platinum nickel oxide PtNiO4 (C2/m, #12) | PBE+D3(BJ) | theoretical E_g 0.39 eV
MnPTe3, sheet, -1.5% biaxial strain in its plane | LDA | mean distance to the closest neighbouring atom 2.468 Å | vertical distance between the top and bottom atoms 3.138 Å | shortest bond length from Mn to its first coordination sphere 2.555 Å | maximum distance from Mn to its first-shell neighbors 2.555 Å
BiLaO3 (Pmm2) | PBE+D3(BJ) | harmonic average of the effective mass of holes over crystal directions 3.663 mₑ
Mn-Ir compound Mn3Ir (P63/mmc, #194), -0.75% uniaxial strain parallel to [1-100] | PET-OMAD-S (machine-learned potential) | total energy per atom referenced to zero strain 0.739 meV atom⁻¹ | uniaxial normal stress (compression negative) -2.795 GPa